Computed values

Ba2CoSbO6 (R-3m) / r2SCAN / max. atomic moment: 2.95 Bohr magnetons / μ_0M_s: 0.00 T / magnitude of the spin polarization at the Fermi level: 0.0 %
NaLiV2Cl6 (R3) / r2SCAN+U / max. atomic moment: 2.50 Bohr magnetons / μ_0M_s: 0.00 T / lowest energy among non-FM spin configurations, referenced to FM: -6 meV per magnetic atom
Cs2MnO4 (cesium manganate) (No. 2) / r2SCAN+U (remark: the magnetic order is undecided) / max. atomic moment: 0.82 Bohr magnetons / μ_0M_s: 0.08 T / lowest energy among non-FM spin configurations, referenced to FM: 0.0 meV per magnetic atom
ordered Sr0.5Ca0.5ReO3 (No. 31) / r2SCAN / max. atomic moment: 1.20 Bohr magnetons / μ_0M_s: 0.00 T / lowest energy among non-FM spin configurations, referenced to FM: -403 meV per magnetic atom